Simulation summary

Within HSE06 ΔSCF on r2SCAN geometries, a pair made of Bi at a substitutional site and the Cl interstitial in diamond cubic elemental silicon (charge 0, atom: Bi with 9 Si at 2.61 to 3.36 Å and 1 Cl at 2.71 Å, part of the defect) (remark: such values missed their lab check, which had only other elements; one k-point can split like atoms by about 0.3 eV; the frozen core may make Bi's shifts too large) is found to have a Bi 4f BE shift referenced to the bismuth-on-silicon defect with charge +1 of -0.99 eV.